Calculated properties

PdNiCuIn (I-4m2) by GGA-PBEsol => second-order elastic constant C13 146.1 GPa, second-order elastic constant C33 207.9 GPa, second-order elastic constant C44 77.82 GPa, polarization-averaged intraband plasma energy 6.288 eV, intraband plasma frequency ωp (E ∥ ab) 5.398 eV, free-carrier plasma energy in the c direction 7.769 eV
AlAu₂Mg (P4/mmm, tetragonal) by GGA-PBEsol => second-order elastic constant C13 106.0 GPa, second-order elastic constant C33 130.8 GPa, second-order elastic constant C44 51.93 GPa, Voigt-Reuss-Hill Poisson ratio ν_VRH 0.374, polycrystalline longitudinal elastic wave velocity vl 3.758 km s⁻¹, aggregate shear-wave velocity VS 1.685 km s⁻¹
PdPtCa₂ (P4/mmm, tetragonal) by GGA-PBEsol => second-order elastic constant C13 59.24 GPa, second-order elastic constant C33 84.75 GPa, second-order elastic constant C44 31.58 GPa, polarization-averaged intraband plasma energy 4.584 eV, intraband plasma frequency ωp (E ∥ ab) 3.849 eV, free-carrier plasma energy in the c direction 5.779 eV
InHgTlCl₆ (P312, trigonal) by GGA-PBEsol => second-order elastic constant C13 14.30 GPa, second-order elastic constant C33 17.10 GPa, second-order elastic constant C44 7.59 GPa, Voigt-Reuss-Hill Poisson ratio ν_VRH 0.365, polycrystalline longitudinal elastic wave velocity vl 2.438 km s⁻¹, aggregate shear-wave velocity VS 1.123 km s⁻¹
Ni₄Mn (I4/m, tetragonal) by r²SCAN => second-order elastic constant C13 154.9 GPa, second-order elastic constant C33 255.5 GPa, second-order elastic constant C44 134.3 GPa, maximum site-projected spin moment 3.647 Bohr magnetons, Voigt-Reuss-Hill Poisson ratio ν_VRH 0.292, polycrystalline longitudinal elastic wave velocity vl 5.966 km s⁻¹; vs experiment: Ni0.8Mn0.2 (alloy): ordered moment 0.98 μB (for Mn, 96 K, in 20 kOe field, neutron diffuse scattering)
CsKH2Br4 (I422) by LDA => second-order elastic constant C13 11.93 GPa, second-order elastic constant C33 20.01 GPa, second-order elastic constant C44 5.16 GPa, Voigt-Reuss-Hill Poisson ratio ν_VRH 0.355
AuY₂Mg (P4/mmm, tetragonal) by GGA-PBEsol => second-order elastic constant C13 43.66 GPa, second-order elastic constant C33 66.89 GPa, second-order elastic constant C44 34.74 GPa, polarization-averaged intraband plasma energy 3.556 eV, intraband plasma frequency ωp (E ∥ ab) 3.756 eV, free-carrier plasma energy in the c direction 3.117 eV
In₂CoSc₃ (P4/mmm, tetragonal) by HSE => second-order elastic constant C13 59.50 GPa, second-order elastic constant C33 114.5 GPa, second-order elastic constant C44 73.18 GPa, maximum site-projected spin moment 1.807 Bohr magnetons, Voigt-Reuss-Hill Poisson ratio ν_VRH 0.237, polycrystalline longitudinal elastic wave velocity vl 5.050 km s⁻¹
ordered Mg₀.₂Cd₀.₈S (I4̄m2, tetragonal) by GGA-PBEsol => second-order elastic constant C13 54.39 GPa, second-order elastic constant C33 71.96 GPa, second-order elastic constant C44 26.22 GPa, Voigt-Reuss-Hill Poisson ratio ν_VRH 0.368, polycrystalline longitudinal elastic wave velocity vl 4.415 km s⁻¹, aggregate shear-wave velocity VS 2.015 km s⁻¹
Ti₂CdC (R3m, rhombohedral) by GGA-PBEsol => second-order elastic constant C13 55.63 GPa, second-order elastic constant C33 218.0 GPa, second-order elastic constant C44 24.36 GPa, Voigt-Reuss-Hill Poisson ratio ν_VRH 0.323, polycrystalline longitudinal elastic wave velocity vl 5.537 km s⁻¹, aggregate shear-wave velocity VS 2.834 km s⁻¹
InCaO₆I (P312, trigonal) by GAM => second-order elastic constant C13 43.17 GPa, second-order elastic constant C33 99.25 GPa, second-order elastic constant C44 33.86 GPa, Voigt-Reuss-Hill Poisson ratio ν_VRH 0.289, polycrystalline longitudinal elastic wave velocity vl 5.417 km s⁻¹, aggregate shear-wave velocity VS 2.953 km s⁻¹
In₂YRbI₆ (R3, rhombohedral) by r²SCAN => second-order elastic constant C13 9.02 GPa, second-order elastic constant C33 10.87 GPa, second-order elastic constant C44 4.60 GPa, Voigt-Reuss-Hill Poisson ratio ν_VRH 0.421, polycrystalline longitudinal elastic wave velocity vl 1.814 km s⁻¹, aggregate shear-wave velocity VS 0.671 km s⁻¹
Al₄In₂P₃Sb₃ (P3m1, trigonal) by GGA-PBEsol => second-order elastic constant C13 33.63 GPa, second-order elastic constant C33 119.5 GPa, second-order elastic constant C44 26.85 GPa, Voigt-Reuss-Hill Poisson ratio ν_VRH 0.281, Vickers hardness predicted by an empirical model 4.740 GPa, polycrystalline longitudinal elastic wave velocity vl 4.960 km s⁻¹
Al₂Hf (P6/mmm, hexagonal) by BLYP => second-order elastic constant C13 69.73 GPa, second-order elastic constant C33 150.3 GPa, second-order elastic constant C44 59.55 GPa, Voigt-Reuss-Hill Poisson ratio ν_VRH 0.306, polycrystalline longitudinal elastic wave velocity vl 4.775 km s⁻¹, aggregate shear-wave velocity VS 2.525 km s⁻¹
Li₂RbAsBr₆ (R3̄, rhombohedral) by GGA-PBEsol => second-order elastic constant C13 5.86 GPa, second-order elastic constant C33 19.73 GPa, second-order elastic constant C44 4.42 GPa, Voigt-Reuss-Hill Poisson ratio ν_VRH 0.272, polycrystalline longitudinal elastic wave velocity vl 2.588 km s⁻¹, aggregate shear-wave velocity VS 1.449 km s⁻¹
B₂NP (I4̄2d, tetragonal) by GGA-PBEsol => second-order elastic constant C13 126.2 GPa, second-order elastic constant C33 462.4 GPa, second-order elastic constant C44 258.7 GPa, Voigt-Reuss-Hill Poisson ratio ν_VRH 0.146, Vickers hardness predicted by an empirical model 34.00 GPa, polycrystalline longitudinal elastic wave velocity vl 12.93 km s⁻¹
Na₄H₃F (I4/mmm, tetragonal) by GGA-PBEsol => second-order elastic constant C13 14.61 GPa, second-order elastic constant C33 55.26 GPa, second-order elastic constant C44 23.15 GPa, Voigt-Reuss-Hill Poisson ratio ν_VRH 0.193, polycrystalline longitudinal elastic wave velocity vl 5.733 km s⁻¹, aggregate shear-wave velocity VS 3.538 km s⁻¹
ordered Mo₀.₅W₀.₅S₃ (P4/n, tetragonal) by GGA-PBEsol (remark: doubtful: it relaxed to a cell whose proportions differ from the given one's by over 8%) => second-order elastic constant C13 13.11 GPa, second-order elastic constant C33 13.01 GPa, second-order elastic constant C44 4.26 GPa, Voigt-Reuss-Hill Poisson ratio ν_VRH 0.229
AgPt₂B (P3̄m1, trigonal) by r²SCAN => second-order elastic constant C13 159.4 GPa, second-order elastic constant C33 203.3 GPa, second-order elastic constant C44 61.74 GPa, polarization-averaged intraband plasma energy 5.275 eV, intraband plasma frequency ωp (E ∥ ab) 4.875 eV, free-carrier plasma energy in the c direction 5.995 eV
IrPt (R-3m) by GGA-PBEsol => second-order elastic constant C13 219.8 GPa, second-order elastic constant C33 593.8 GPa, second-order elastic constant C44 157.5 GPa, Voigt-Reuss-Hill Poisson ratio ν_VRH 0.312, polycrystalline longitudinal elastic wave velocity vl 4.915 km s⁻¹, aggregate shear-wave velocity VS 2.570 km s⁻¹
Bi₄Ir₄TeSe₃ (R3, rhombohedral) by GGA-PBEsol => second-order elastic constant C13 88.57 GPa, second-order elastic constant C33 206.4 GPa, second-order elastic constant C44 80.26 GPa, Voigt-Reuss-Hill Poisson ratio ν_VRH 0.270, polycrystalline longitudinal elastic wave velocity vl 4.226 km s⁻¹, aggregate shear-wave velocity VS 2.372 km s⁻¹
CuLaSc₂ (P4mm, tetragonal) by GGA-PBEsol => second-order elastic constant C13 48.94 GPa, second-order elastic constant C33 63.08 GPa, second-order elastic constant C44 28.26 GPa, polarization-averaged intraband plasma energy 3.042 eV, intraband plasma frequency ωp (E ∥ ab) 3.462 eV, free-carrier plasma energy in the c direction 1.948 eV
GaCd₂CuTe₄ (I4̄, tetragonal) by GGA-PBEsol => second-order elastic constant C13 39.97 GPa, second-order elastic constant C33 62.15 GPa, second-order elastic constant C44 26.20 GPa, Voigt-Reuss-Hill Poisson ratio ν_VRH 0.324, polycrystalline longitudinal elastic wave velocity vl 3.510 km s⁻¹, aggregate shear-wave velocity VS 1.790 km s⁻¹
GaRu₂P (P4/mmm, tetragonal) by GGA-PBEsol => second-order elastic constant C13 162.8 GPa, second-order elastic constant C33 380.2 GPa, second-order elastic constant C44 78.60 GPa, polarization-averaged intraband plasma energy 6.278 eV, intraband plasma frequency ωp (E ∥ ab) 6.695 eV, free-carrier plasma energy in the c direction 5.348 eV